Calculated properties

With DFT-r2SCAN, we obtain for PtAlNbO6 in P-421m a magnetic moment per atom of 0.0 μB/atom.
Calculations on Nb2Mn3Zn in P63/mmc with DFT-r2SCAN yield a magnetic moment per atom of 0.0 μB/atom.
Calculations on LaNbO in P21/m with DFT-r2SCAN yield a magnetic moment per atom of 0.0 μB/atom.
Calculations on TlPr2MnTe5 in Pbam with DFT-r2SCAN (remark: 4f moments left out; the magnetic order is undecided) yield a magnetic moment per atom of 0.4 μB/atom.
Calculations on Ba3IrO6 in R-3 with DFT-HSE06 yield a magnetic moment per atom of 0.0 μB/atom.
Calculations on Zn3InSi in Amm2 with DFT-r2SCAN yield a magnetic moment per atom of 0.0 μB/atom.
With DFT-r2SCAN, we obtain for Al4Ge3 in P-4m2 a magnetic moment per atom of 0.0 μB/atom.
With DFT-r2SCAN, we obtain for In2MoO6 in P321 a magnetic moment per atom of 0.0 μB/atom.
With DFT-PBEsol, we obtain for Zr2VFe3 in P63/mmc a magnetic moment per atom of 0.0 μB/atom.
With DFT-r2SCAN, we obtain for Al2IrO5 in P-1 a magnetic moment per atom of 0.0 μB/atom.
With DFT-r2SCAN, we obtain for YVGe in I4/mmm a magnetic moment per atom of 0.0 μB/atom.
With DFT-r2SCAN, we obtain for Hf2Ag3B3 in Amm2 a magnetic moment per atom of 0.0 μB/atom.
Calculations on Lu3GaO6 in Ia-3 with r²SCAN+U yield a magnetic moment per atom of 0.0 μB/atom.
With r²SCAN+U, we obtain for Y2Mn2O5 in Pbam a magnetic moment per atom of 0.0 μB/atom.
Calculations on CsMn4AsTe3 in Amm2 with r²SCAN+rVV10 yield a magnetic moment per atom of 0.0 μB/atom.
With r²SCAN+rVV10, we obtain for Bi2SnO4 in P21/c a magnetic moment per atom of 0.0 μB/atom.